Simulation summary

tetragonal ZnSiAs2 (110)/trigonal SnSe2 (0001) junction
functional: r²SCAN+rVV10 with HSE06 band edges
valence band offset ΔE_v (positive if lower in SnSe2): 0.939 eV
conduction band offset ΔE_c (positive if lower in SnSe2): 1.36 eV

MgRe electrode on Al2O3
functional: DFT (r2SCAN)
remark: a learned potential made the glass; this method failed a lab check: effective work function on HfO₂
effective work function (EWF): 3.45 eV

cubic Mg2Ge (110)/orthorhombic Ag2SiO3 (010) junction, lattice match 2
functional: r²SCAN+rVV10 with HSE06 band edges
valence band offset ΔE_v (positive if lower in Ag2SiO3): 1.46 eV
conduction band offset ΔE_c (positive if lower in Ag2SiO3): -0.141 eV

F-43m ZnSe(110) on Fm-3m Mg2Ge(111)
functional: r²SCAN+rVV10 with HSE06 band edges
valence band offset ΔE_v (positive if lower in Mg2Ge): -1.27 eV
conduction band offset ΔE_c (positive if lower in Mg2Ge): 0.653 eV

monoclinic Ni5Ge3 (100) on top of monoclinic Y2SiO5 (10-1)
functional: r²SCAN+rVV10
shortest distance across the interface: 1.89 Å
dipole-induced potential shift at the interface: 0.560 eV

ZnGa2O4 (001)/Cr (110) interface
functional: r²SCAN+rVV10
remark: this method failed a lab check: a work of adhesion's change between two substrates
work of interfacial separation per unit area: 1.87 J m-2
min(W_sep, 2γ_metal): 1.87 J m-2
contact angle (CA): 114 °

Ca6Sn2O (calcium tin oxide) [Fm-3m, #225]
functional: DFT (r2SCAN)
crystal density: 3.45 g/cm^3
ΔE vs. competing phases: 30 meV per atom
atomization energy per atom: 3.66 eV per atom

Sc5C [R-3m]
functional: DFT (r2SCAN)
bulk modulus B: 68 GPa

trigonal SrMg2N2 (0001) on top of cubic Ge (111)
functional: r²SCAN+rVV10
interface separation energy: 1.53 J m-2
shortest distance across the interface: 1.90 Å
dipole-induced potential shift at the interface: -2.61 eV

CdSe (10-10) contacted by Mo
functional: r²SCAN with HSE06 band edges
remark: this method failed a lab check: a barrier's change between two contacts on one III–V crystal; this method failed a lab check: a barrier's change between two nitrides or other such compounds on Si or Ge
electron Schottky barrier: -0.426 eV
hole Schottky barrier: 1.84 eV

fluorite-type NiSi2 (110) on top of rock-salt HgPo (110)
functional: r²SCAN+rVV10
shortest distance across the interface: 2.67 Å

orthorhombic Ru2Si (001) on top of ilmenite-type CaSnO3 (10-14)
functional: r²SCAN+rVV10
shortest distance across the interface: 1.68 Å
dipole-induced potential shift at the interface: 0.808 eV

stannite Cu2CdSnTe4 (001)/TiO2 (110) [P42/mnm] junction
functional: r²SCAN+rVV10 with HSE06 band edges
valence band offset ΔE_v (positive if lower in TiO2): 2.71 eV
conduction band offset ΔE_c (positive if lower in TiO2): -0.156 eV

bcc Nb (110) contact on orthorhombic BaSiN2 (010)
functional: r²SCAN+rVV10 with HSE06 band edges
remark: this method failed a lab check: a barrier's change between two metals on one substrate
electron Schottky barrier: 3.70 eV
hole Schottky barrier: 0.438 eV

P-3m1 Nd2O2Se(01-11) on Pnma Ca2Sn(001)
functional: r²SCAN+rVV10
interface separation energy: 0.765 J m-2
shortest distance across the interface: 2.21 Å
dipole-induced potential shift at the interface: 0.265 eV

cubic ScAs (100) on top of zircon-type HfSiO4 (101)
functional: r²SCAN+rVV10
shortest distance across the interface: 2.10 Å
dipole-induced potential shift at the interface: 0.997 eV

FeCo2Ge3 [Cmmm]
functional: DFT (r2SCAN)
formation energy: -0.01 eV per atom

hexagonal Ta4AlC3 (0001) on top of β-YSF (0001)
functional: r²SCAN+rVV10
remark: this method failed a lab check: work of separation
interface separation energy: 1.11 J m-2

monolayer In2Se3-oct stacked on monolayer WTe2
functional: r²SCAN+rVV10
remark: unreliable, as it has next to no gap
E_bind: 16.3 meV/Å²
d_int: 3.65 Å
interface dipole (ID): 0.795 eV

cubic ZnS (110) on top of β-Ba2TiO4 (10-1)
functional: r²SCAN+rVV10
interface separation energy: 0.832 J m-2
shortest distance across the interface: 1.93 Å
dipole-induced potential shift at the interface: 1.55 eV

trigonal TiS2 (0001) on top of tetragonal InGaSb2 (112) [zincblende (110)]
functional: r²SCAN+rVV10
interface separation energy: 0.288 J m-2
shortest distance across the interface: 2.43 Å
dipole-induced potential shift at the interface: 1.58 eV

monoclinic BiO2 (111) on top of monoclinic Nb2O5 (111)
functional: r²SCAN+rVV10
interface separation energy: 1.79 J m-2
shortest distance across the interface: 1.97 Å
dipole-induced potential shift at the interface: 0.226 eV

orthorhombic SrRuO3 (010) on top of tetragonal Ga2AsP (001) [zincblende (100)]
functional: r²SCAN+rVV10
shortest distance across the interface: 1.83 Å
dipole-induced potential shift at the interface: 0.601 eV

trigonal Cs2PtC2 (10-10)/cubic SrS (100) junction
functional: r²SCAN+rVV10 with HSE06 band edges
valence band offset ΔE_v (positive if lower in SrS): 3.15 eV
conduction band offset ΔE_c (positive if lower in SrS): 1.25 eV